Simulation summary

With r²SCAN, we obtain for ScZr2 in Cmcm a magnetic moment of 0.00 μB per atom.
With r²SCAN, we obtain for Ru3ThB in #221 a magnetic moment of 0.00 μB per atom.
Calculations on In3SbTe2 in #71 with r2SCAN+rVV10 yield a magnetic moment of 0.00 μB per atom.
With r²SCAN, we obtain for ZrPb2GeO6 in #160 a magnetic moment of 0.00 μB per atom.
With r²SCAN, we obtain for Zr7Ca2O16 in #12 a magnetic moment of 0.00 μB per atom.
With r²SCAN, we obtain for PbLa10S16 in P-4 a magnetic moment of 0.00 μB per atom.
Calculations on CaGeN2 in #19 with r²SCAN yield a magnetic moment of 0.00 μB per atom.
Calculations on Li3O2F in #194 with rev-vdW-DF2 yield a magnetic moment of 0.00 μB per atom.
Calculations on Ni7LiO8 in #2 with r²SCAN (remark: the magnetic order is undecided) yield a magnetic moment of 0.00 μB per atom.
Calculations on HfO2 in #205 with r²SCAN yield a magnetic moment of 0.00 μB per atom.
Calculations on langasite-type HfGa5La3O14 with r²SCAN yield a magnetic moment of 0.00 μB per atom.
Calculations on Sr2TiTa2WO12 in P3 with HSE06 yield a magnetic moment of 0.00 μB per atom.
Calculations on Mn19Co4S14 in #38 with r²SCAN yield a magnetic moment of 0.60 μB per atom.
Calculations on CdZnSb4 in P41 with r²SCAN yield a magnetic moment of 0.00 μB per atom.
With r2SCAN+rVV10, we obtain for InSbS4 in #10 a magnetic moment of 0.00 μB per atom.
Calculations on MgY2CS2 in #164 with HSE06 yield a magnetic moment of 0.00 μB per atom.